TaMoC (space group P3m1)
functional: r2SCAN
bulk modulus B0: 275 GPa